According to HSEsol, orthorhombic Sn2Sc (Cmcm, No. 63) has a bulk modulus B of 75 GPa.
According to rVV10, monoclinic ordered PtTe0.25S0.75 (Pm, No. 6) has a bulk modulus B of 43 GPa.
According to PET-OMat-S (machine-learned potential), cubic AlNiRuSc (F-43m, No. 216) has a bulk modulus B of 152 GPa.
At the MACE-MPA-0 (machine-learned potential) level, tetragonal NiAu5 (P4/mmm, No. 123) shows a bulk modulus B of 139 GPa.
At the GGA-PBEsol level, tetragonal ordered Rb2Se0.5Te0.5 (P4/mmm, No. 123) shows a bulk modulus B of 14 GPa.
At the SevenNet-0 (machine-learned potential) level, hexagonal MoCaN2 (P63/mmc, No. 194) shows a bulk modulus B of 371 GPa.
At the HSE level, rhombohedral Ru3NbSi4 (R3, No. 146) shows a bulk modulus B of 226 GPa.
At the GGA-PBEsol level, monoclinic Zn4CuAg (C2/m, No. 12) shows a bulk modulus B of 115 GPa.
At the PET-MAD-S 1.6 (machine-learned potential) level, rhombohedral RhKS2 (R-3m, No. 166) shows a bulk modulus B of 72 GPa.
According to MACE-MPA-0 (machine-learned potential), Ti2PtPdSi2 (Pmn21) has a bulk modulus B of 178 GPa.
According to r²SCAN, hexagonal AlMoB4 (P6/mmm, No. 191) has a bulk modulus B of 244 GPa.
According to rVV10, trigonal PtTiSSe3 (P3m1, No. 156) has a bulk modulus B of 44 GPa.
According to GGA-PBEsol, cubic Rb2PoCl6 (Fm-3m, No. 225) has a bulk modulus B of 13 GPa.
At the r²SCAN level, tetragonal Mn2GeTe4 (I-42m, No. 121) (remark: doubtful: it relaxed to a cell whose proportions differ from the given one's by over 8%) shows a bulk modulus B of 25 GPa.
According to PET-OMat-S (machine-learned potential), NaLiTlSb (R3m) has a bulk modulus B of 15 GPa.
At the GGA-PBEsol level, orthorhombic InScY2N4 (Cmmm, No. 65) shows a bulk modulus B of 177 GPa.
At the PET-OMat-S (machine-learned potential) level, trigonal Ce2N2S (P-3m1, No. 164) shows a bulk modulus B of 110 GPa.
At the HSE level, tetragonal RhVTa2 (P4/mmm, No. 123) shows a bulk modulus B of 237 GPa.
At the rVV10 level, monoclinic Ti3ZrP2Se4 (Pm, No. 6) shows a bulk modulus B of 53 GPa.
According to GGA-PBEsol, In2Ga2P3Bi (Cmm2) has a bulk modulus B of 61 GPa.
At the MACE-MPA-0 (machine-learned potential) level, orthorhombic VAl2Ga3Fe6 (Immm, No. 71) shows a bulk modulus B of 154 GPa.
At the GGA-PBEsol level, orthorhombic AuTa (Cmme, No. 67) shows a bulk modulus B of 199 GPa.
According to GGA-PBEsol, tetragonal AlLiI4 (I-4, No. 82) has a bulk modulus B of 6 GPa.
According to HSE, Zr4GaZnC2 (P-6m2) has a bulk modulus B of 124 GPa.
According to rVV10, Ag2Bi2O2SSe (P4mm) has a bulk modulus B of 76 GPa.
According to HSE, Ti2ZnSn (P4/mmm) has a bulk modulus B of 117 GPa.
At the GGA-PBEsol level, rhombohedral Re4S4TeSe3 (R3m, No. 160) shows a bulk modulus B of 92 GPa.
According to GGA-PBEsol, orthorhombic Pt2PdBaO6 (Cmmm, No. 65) has a bulk modulus B of 182 GPa.
According to MACE-MPA-0 (machine-learned potential), cubic ZnOsNa2C6N6 (Fm-3m, No. 225) has a bulk modulus B of 69 GPa.
At the PET-OMat-S (machine-learned potential) level, tetragonal SnPdMg5 (P4/mmm, No. 123) shows a bulk modulus B of 52 GPa.
According to GGA-PBEsol, tetragonal GaInNa2Se4 (I-4, No. 82) has a bulk modulus B of 26 GPa.
At the GGA-PBEsol level, orthorhombic Nb5Hf (Cmmm, No. 65) shows a bulk modulus B of 165 GPa.